First-principles data

## α-cristobalite SiO2(101) with 4.9 single silanols per nm², band of the twist of SiH2 bonded to two O (one mode per cell) at the reacting site after the step O-SiH3* + H2O → O-SiH2(OH)* + H2 (earlier: SiH3(NiPr2) binds at O-H and loses NiPr2 as HNiPr2), 1.6 nm² cell
r2SCAN+rVV10 results
remark: such values missed their lab check in r2SCAN+rVV10; the product may have lower forms
harmonic normal-mode frequency: 780 cm-1
harmonic band position after H → D exchange: 571 cm-1

## cyclo[CH(CH(CH3)2)CH2CH2CH(CH3)CH2CH2] adsorbed on Ru(10-15)
rev-vdW-DF2 results
remark: this method missed its lab check on binding energies
Gibbs adsorption energy within the harmonic approximation at 200 °C and 10 Pa: -0.08 eV
Gibbs adsorption energy within the harmonic approximation at 300 °C and 10 Pa: 0.20 eV
Gibbs adsorption energy within the harmonic approximation at 400 °C and 10 Pa: 0.46 eV

## HfF₄ (amorphous), reaction Hf* + 4 F* + 4 SiCl4(g) → Hf vacancy + HfCl4(g) + 4 SiFCl3(g) at a top Hf atom (originally bonded to 6 F), in-plane supercell area: 1.39 nm2
r2SCAN+rVV10 results
remark: this method missed its lab check on which materials etch; one site of one small amorphous model
total reaction energy per atom removed: 1.59 eV

## Cl-capped silicon (100)-(2×1) surface, one Cl on each atom of the dimers, reaction SiH3Cl → SiH3* + Cl* (opening one of the surface's Si-Si bonds), 1.18 nm² periodic slab, gas held at 10 Pa
transition-state theory on HSE06-D3(BJ)//r2SCAN+rVV10 results
remark: r2SCAN+rVV10 missed its lab check on sticking probabilities; with estimated vibrations
log10 of the rate constant from the adsorbed state in s⁻¹ at 250 °C: -16.3

## theta-Al₂O₃, aluminum-site gallium (Ga_Al), lowest formation energy configuration for each q
DD-r2SCAN results
remark: not checked against measurements
relaxation volume in charge state 0: 2.3 Å^3
formation energy sensitivity to equibiaxial tensile strain in the (001) plane for the defect with charge 0, ∂E_form/∂ε: -42 meV/%
dE_f/dε (uniaxial stress ∥ [100], tensile ε > 0, q = 0): -11 meV/%

## low-density non-crystalline InGaZnO₄ (mass density 4.75 g/cm³), O atom (bonded to 1 In, 1 Ga and 2 Zn at 1.91 to 2.34 Å), melt-quench model no. 6, without defects
HSE06 on r2SCAN geometries results
remark: such values missed their lab check; a learned potential made the glass
oxygen-17 quadrupolar coupling C_Q: -2.29 MHz

## reaction MoCp(CO)2(NO)* → MoCp(CO)(NO)* + CO* on Mo(110) precovered with 11.4 H per nm², periodic surface cell of 1.75 square nanometres
harmonic transition-state theory on r2SCAN+rVV10//rev-vdW-DF2 results
remark: the same calculation in rev-vdW-DF2 missed its lab check on clean surfaces' barriers; an adsorbed state may be short-lived; the barrier may be too high, as the path starts above the reactants' lowest state; may be too fast, as any rise to the separated fragments isn't counted
log10 of the forward rate constant in s⁻¹ at 200 °C: -0.1
log10 of the forward rate constant in s⁻¹ at 300 °C: 2.2
log10 of the forward rate constant in s⁻¹ at 400 °C: 3.8

## perovskite-phase BaTiO₃, (001) film clamped to the lattice of SrMoO3, space group Cm, pseudocubic axes a ≤ b, single domain at 0 K and fixed strain
GGA-PBEsol results
remark: the same calculation in r2SCAN+rVV10 missed its lab check; the cell is polar, so this may be a frozen ferroelectric's response
out-of-plane differential permittivity averaged over fields from −1 to +1 MV/cm: 32.5
out-of-plane polarization change ΔP⊥ under a field of 1 MV/cm applied in the stiffer sense: 2.64 μC/cm2
out-of-plane Wst at 1 MV/cm (stiffer field polarity): 1.30 J/cm³

## Si-terminated MoSi₂(101̄1) slab (hexagonal bulk structure) with MoF₆ adsorbed
detailed balance with unit sticking on optB88-vdW//rev-vdW-DF2 results
remark: the same calculation in rev-vdW-DF2 missed its lab check on binding energies; the surface itself rearranges
log10 of the rate constant for desorption in s⁻¹ at 200 °C: -7.0
log10 of the rate constant for desorption in s⁻¹ at 300 °C: -3.2
log10 of the rate constant for desorption in s⁻¹ at 400 °C: -0.6

## bare Ir(111), C atom (bonded to 3 H and C) of intact adsorbed BuSH, coverage 0.98 per nm²
r2SCAN+rVV10 results
min. C-H bond distance: 1.09 angstrom
distance from C to its farthest bonded H neighbor: 1.10 angstrom
length of the C–C bond: 1.52 angstrom
vertical distance above the highest heavy atom of the adsorbate-free surface: 3.7 angstrom

## 4H-SiC (P6₃mc, No. 186), silicon-site boron (B_Si), 4H polytype, charge 0, spin 1/2, on the hexagonal site of Si, about Cs symmetry, nucleus: C with 4 Si at 1.89 Å, 2.96 Å from the atom with the most spin, mean of 2 alike
r2SCAN on HSE06 geometries results
remark: in a test radical the isotropic part was over 25% off the all-electron value
carbon-13 contact hyperfine coupling: 15.6 MHz
b(¹³C) (where A∥ = a + 2b): 5.75 MHz

## pristine CoSi₂(111) terminated by a complete Si–Co–Si triple layer, C atom (bonded to O and Mo; one of 5 alike) of intact adsorbed Mo(CO)6, coverage 0.91 × 10¹⁴ cm⁻²
r2SCAN+rVV10 results
remark: at best metastable, as a reacted form is lower
r(C-O): 1.15 angstrom
r(C-Mo): 2.08 angstrom
vertical distance above the highest heavy atom of the adsorbate-free surface: 2.5 angstrom